Computed values

| crystal | case | functional | remark | average effective coordination number of Sc | mean distance from Sc to its bonded neighbours [Å] | average Bader charge of Sc [e] | distance between the two closest Sc atoms [Å] | minimum distance between Sc and the oxygen vacancy [Å] | change in bond vectors far from the dopant atoms (mean) [Å] |
|---|---|---|---|---|---|---|---|---|---|
| freestanding rutile-type TiO$_{2}$ (P42/mnm) nanosheet with (110) faces and a thickness of 6 cation layers | 2×1 cell, bare, 2 Sc_Ti + 1 V_O per 38 Å² cell, dopants in the second cation layer | r²SCAN+rVV10 | not checked against measurements | 5.65 | 2.064 | 2.12 | 3.58 | 3.37 | 0.02 |